Simulation summary

The reaction O-[C5H10F3Si]* + MoO2Cl2 → O-MoOCl2(O[C5H10F3Si])* at a full inhibitor layer of (dimethylamino)dimethyl(3,3,3-trifluoropropyl)silane (bound by SiMe2(C2H4CF3)(NMe2) + H* → SiC5H10F3* + C2H7N; 1.8 per nm²) on non-crystalline Al₂O₃ with 7.2 surface OH groups per square nanometer (1.11 nm² surface unit cell) was studied in r2SCAN+rVV10 (remark: one patch of a glass that a learned potential made; the slab has a lower form), where its shorter reacting Si-O distance at the transition state equals 1.88 angstrom, its transition-state Si-O distance of the reacting pairs, longer of the two equals 2.05 angstrom and its d(Mo–O) of the reacting pair at the TS equals 2.04 angstrom.
The reaction O-[C4H12NSi]* + Hf(OiPr)4 → O-Hf(OiPr)3* + [C4H12NSi]OiPr (Hf(OiPr)4 = tetraisopropoxohafnium) at a full inhibitor layer of bis(dimethylamino)dimethylsilane (bound by SiMe2(NMe2)2 + H* → SiC4H12N* + C2H7N; 1.7 per nm²) on non-crystalline HfO₂ with 6.7 surface OH groups per square nanometer (1.19 nm² surface unit cell) was studied in r2SCAN+rVV10 (remark: one patch of a glass that a learned potential made), where its shorter reacting Si-O distance at the transition state equals 1.79 angstrom, its transition-state Si-O distance of the reacting pairs, longer of the two equals 2.32 angstrom, its shorter reacting Hf-O distance at the transition state equals 2.05 angstrom and its transition-state Hf-O distance of the reacting pairs, longer of the two equals 2.19 angstrom.
Within r2SCAN+rVV10, the reaction Si(OH)(OtBu)3 → Si(OtBu)3* + OH* (Si(OH)(OtBu)3 = tris(tert-butoxy)(hydroxy)silane) at a full inhibitor layer of aniline (bound by aniline → C6H6N* + ½ H2; 2.6 per nm²) on bare Mo(110) (1.54 nm² cell) (remark: an unconfirmed saddle; the inhibitors move aside, over an unknown barrier) is found to have a d(Si–O) of the reacting pair at the TS of 2.28 angstrom, a d(Si–Mo) of the reacting pair at the TS of 4.71 angstrom and a d(O–Mo) of the reacting pair at the TS of 2.41 angstrom.